Calculated properties

| Compound | System | Functional | Remark | Infrared intensity (per cell, field normal to the surface) [km/mol] |
|---|---|---|---|---|
| H–Si(100)(2×1) with one Si–H bond per dimer atom | band of the antisymmetric C-H stretch of CH3 bonded to C (2 modes per cell) at the reacting site after the step Si-H* + Si(nPr)(OMe)3 → Si-Si(nPr)(OMe)2* + MeOH, 1.2 nm² cell | rev-vdW-DF2 | not checked against measurements; the product may have lower forms | 18 |
| a-SiO2 surface at a coverage of 4.1 OH/nm² | band of the twist of CH2 bonded to two C (one mode per cell) at the reacting site after the step O-H* + Si(nPr)(OMe)3 → O-Si(nPr)(OMe)2* + MeOH, 1.5 nm² cell | r2SCAN+rVV10 | not checked against measurements; one small patch, and a learned potential made the glass; the product may have lower forms | 0.6 |